According to Boltzmann equation in r2SCAN+rVV10, CsRb4SnP3 in P21/c has a proportion of κ_lat due to interband phonon tunnelling at 300 K (r2SCAN with vdW interactions) of 41 %, a ratio of κ_L in the most conductive direction to that in the least conductive at 300 K (Boltzmann transport, r²SCAN) of 1.11, a κ_lat along the lowest-conductivity axis (T = 300 K, BTE, r²SCAN) of 0.36 W/m-K, a mean fractional phonon linewidth ⟨Γ/ω⟩ at T = 300 K from vdW-corrected r²SCAN of 4.5 % and a directionally averaged lattice thermal conductivity κ_L at 300 K from the r2SCAN phonon BTE of 0.38 W/m-K.